Within r²SCAN, Zr2CoSi2 in C2/m (+1.5% uniaxial strain along [001], other dimensions held) is found to have a mean nearest-neighbour (NN) spacing of 2.476 Å, a shortest Co–neighbor distance in the first coordination shell of 2.258 Å and a distance from cobalt to the furthest atom in its first coordination sphere of 2.414 Å.

Within r²SCAN, Nb6MoRu in I4/mmm (+2.4% shear strain between [110] and [001]) is found to have a mean nearest-neighbour (NN) spacing of 2.767 Å, a shortest Mo–neighbor distance in the first coordination shell of 2.757 Å and a distance from molybdenum to the furthest atom in its first coordination sphere of 2.802 Å.